First-principles data

## A-type La₂O₃, defect pair of an Al atom occupying a La lattice site and a Ge atom occupying a La lattice site, charge -3, at a 4-fold site of O, C1 symmetry, local vibrational mode: the highest of 4, mainly a stretch of O-Al
r²SCAN results
remark: its lab check passed, but had no case like this
harmonic isotopic shift on replacing ¹⁶O with ¹⁸O at a site 1.75 Å from the defect's Al: -21.7 cm-1

## 4H-SiC, defect pair of interstitial C and O at an interstitial site, 4H polytype, charge -1, Cs symmetry, local vibrational mode: the 2nd highest of 5 found about its light atoms
r²SCAN results
harmonic isotope shift ν(¹³C) − ν(¹²C) for substitution of the defect C atom: -8.6 cm-1
Δω_harm (¹⁶O → ¹⁸O at the defect O): -1.5 cm-1
harmonic frequency shift on substituting ¹³C for ¹²C at a neighbouring site 1.41 Å from the defect C atom: -26.1 cm-1